First-principles data

We ran PBE0-D3(BJ)/SMD//B3LYP-D4 with no outer waters on the aqueous complexation reaction [Ga(H2O)6]³⁺ + C6H8N3O2⁻ = [Ga(C6H8N3O2)(H2O)3]²⁺ + 3 H2O (ligand, in any protonation state: L-histidinate) (remark: the same calculation in ωB97M-V/SMD missed its lab check; the method's mean absolute error on like measurements is 10.0 log units) and found that its log10 of the binding constant at 25 °C is 31.3.
When an O atom (bonded to 1 In and 2 Ga; 3.38 Å from the defect) at interstitial H (charge +1; as a hydroxyl; nearest metals In at 2.5 Å, In at 2.6 Å, In at 2.7 Å, Ga at 2.8 Å and Ga at 2.8 Å) in amorphous ternary oxide containing indium and gallium in a mole ratio of 1 to 1 is calculated with LAK on r²SCAN geometries (remark: such values missed their lab check; a learned potential made the glass; includes a lasting rearrangement of the glass), the quadrupole coupling C_Q of ¹⁷O is 6.53 MHz.
We ran HISS on interstitial H near the interface of amorphous SiO2 on monolayer MoS2 (0.4 Å into the monolayer MoS2 from interface 1, bonded to 1 O at charge +1, bonded to 1 S at charge -1) (remark: one site in one model; the same calculation in HSE06 missed its lab check) and found that its transition level above valence band of monolayer MoS2 (0/-1) is 1.88 eV.
We ran dielectric-dependent r²SCAN hybrid on r²SCAN geometries on O_i at the 30° Ga-core Shockley partial in gallium arsenide (F-43m) (Burgers vector 1/6⟨112⟩, line along ⟨110⟩, glide plane (111), core structure: glide set, with its core atoms paired along the line, one defect per 16.0 Å of line) (remark: the same calculation in r2SCAN missed its lab check in Si) and found that its binding energy to the dislocation (positive if they attract, charge 0) is 1.47 eV.
We ran harmonic transition-state theory on RPBE//rev-vdW-DF2 on the reaction Si2Cl6* → SiCl2SiCl3* + Cl* on Si-terminated Mo3Si(110) precovered with 5.2 I per nm² (1.35 nm² cell) (remark: a lower path may have been missed; only an estimate, as no saddle converged; may be too fast, as any rise to the separated fragments isn't counted; the reactant is unbound in this method, so this means little) and found that its log10 of the forward rate constant in s⁻¹ (200 °C) is -7.1, its log10 of the forward rate constant in s⁻¹ (300 °C) is -3.8 and its log10 of the forward rate constant in s⁻¹ (400 °C) is -1.5.
We ran DFT (r2SCAN) on P42/nmc tetragonal HfO2, Eu on 6.25% of cation sites, compensating O vacancies on 1.56% of O sites (σ = 0, single SQS configuration, Hf30Eu2O63) (remark: the same calculation in r2SCAN+rVV10 missed its lab check; the tetragonal cell is distorted, and is tetragonal only on average) and found that its energy relative to the polar Pca21 phase is 32.0 meV per formula unit.
We ran r²SCAN+rVV10 on polar orthorhombic Hf0.5Zr0.5O2 (space group 29) with cation-site Li at 6.25% and compensating O vacancies on 4.69% of the O sublattice (σ = 0, single SQS configuration, Hf15Zr15Li2O61) (remark: the polar phase is strongly distorted; linear only in small fields) and found that its mean static permittivity (at fixed strain) is 33.1, its static permittivity along the long axis a (at fixed strain) is 20.4, its static permittivity along b (at fixed strain) is 25.7 and its static permittivity along the polar axis c (at fixed strain) is 53.3.
When a Ga atom (bonded to 4 O at 1.82 to 1.89 Å) in amorphous ternary oxide containing gallium and zinc in a mole ratio of 1 to 2 (defect-free quenched configuration #4) is calculated with r²SCAN with semicore states (remark: such values missed their lab check; a learned potential made the glass; the sign means little, as η is near 1), the quadrupole coupling C_Q of ⁷¹Ga is -14.3 MHz.
When the gas-phase insertion pathway from MoO2Br2 + SiHCl to MoO2(SiHBrCl)Br is calculated with transition-state theory with Eckart tunneling on PBE0-D3(BJ)//ωB97X-D3(BJ) (remark: the same calculation in ωB97M-V missed its lab check on rates; in ωB97M-V at 300 °C it's limited by collisions, so only an upper bound; overstated, as the saddle lies below the reactants; may be far slower at low pressure), the log10 of the rate constant in cm³ molecule⁻¹ s⁻¹ (100 °C, high-pressure limit) is -9.5, the log10 of the rate constant in cm³ molecule⁻¹ s⁻¹ (200 °C, high-pressure limit) is -9.5, the log10 of the rate constant in cm³ molecule⁻¹ s⁻¹ (300 °C, high-pressure limit) is -9.4 and the log10 of the rate constant in cm³ molecule⁻¹ s⁻¹ (400 °C, high-pressure limit) is -9.4.
When gaseous CMe4 (name: neopentane) is calculated with binary-encounter-Bethe (BEB) theory on G0W0 levels//ωB97X-D3(BJ) (remark: this method missed its lab check), the peak total electron-impact ionization cross section is 15.0 Å².
We ran PBE0-D3(BJ)/SMD//B3LYP-D4 on cleavage of the Si-O bond of Si(OH)2-O by H2O assisted by NH3 in aqueous solution, ring Si(OH)2O(SiH2O)3 (cluster model of SiO2) (associative attack at 1 molar etchant, with 3 more water molecules included explicitly) (remark: this method missed its lab check; the change with temperature is unreliable) and found that its log10 of the Eyring rate per bond in s⁻¹ (80 °C, 1 mol/L of etchant) is 1.6.
We ran PBE0-D3(BJ)//ωB97X-D3(BJ) on gaseous Mn(OH)(Me-amd)⁻ (quintet, anion of: (N,N'-dimethylacetamidinato)(hydroxo)manganese) and found that its electronic energy of the septet relative to the quintet is 0.13 eV.
We ran LAK on r²SCAN geometries on an O atom (bonded to 2 In and 1 Ga at 1.83 to 2.10 Å) in amorphous In-Ga oxide (In:Ga = 1:2) (defect-free, quenched sample 8) (remark: such values missed their lab check; a learned potential made the glass) and found that its quadrupole coupling C_Q of ¹⁷O is 5.52 MHz.
When the wet-etch step in which aqueous OH⁻ breaks the Si-H bond of the silicon model cluster SiH(SiH3)F-H (associative attack at 1 molar etchant, with 3 more water molecules included explicitly) is calculated with ωB97M-V/SMD//B3LYP-D4 (remark: this method missed its lab check), the electronic energy of the first intermediate relative to the separated reactants (adduct) is -93.8 kJ/mol, the electronic energy of the second intermediate relative to the separated reactants (with the bond broken and a new group on the center) is -31.3 kJ/mol, the electronic energy of the third transition state relative to the separated reactants (H transfer) is -30.3 kJ/mol and the electronic energy of the product complex relative to the separated reactants is -137.5 kJ/mol.
When Si(SiH3)(OH)2-H + F⁻ + NH4⁺ (aq), Si-H bond cleavage (Si cluster) (3 additional explicit water molecules, 1 M preassociated etchant, associative pathway) is calculated with ωB97M-V/SMD//B3LYP-D4 (remark: this method missed its lab check), the Gibbs energy barrier at 25 °C (largest rise from the reactants or any minimum reached first) is 64.1 kJ/mol and the log10 of the Eyring rate per bond in s⁻¹ (25 °C, 1 mol/L of preassociated etchant) is 1.6.
When the aqueous etching reaction in which HF acts with ethanoic acid to split the Si–N bond of Si(NH2)2(OH)-NHSiH3 (a model cluster for Si3N4) (3 additional explicit water molecules, 1 M preassociated etchant, associative pathway) is calculated with LC-ωPBE-D3(BJ)/SMD//B3LYP-D4 (remark: this method missed its lab check), the Gibbs energy of the fourth intermediate relative to the separated reactants (adduct, 25 °C) is -74.9 kJ/mol, the Gibbs energy of the fifth transition state relative to the separated reactants (2 H transfers, 25 °C) is -55.1 kJ/mol, the Gibbs energy of the fifth intermediate relative to the separated reactants (adduct, 25 °C) is -92.9 kJ/mol, the Gibbs energy of the sixth transition state relative to the separated reactants (Si-N breaks, 25 °C) is -71.7 kJ/mol and the Gibbs energy of the product complex relative to the separated reactants (25 °C) is -109.6 kJ/mol.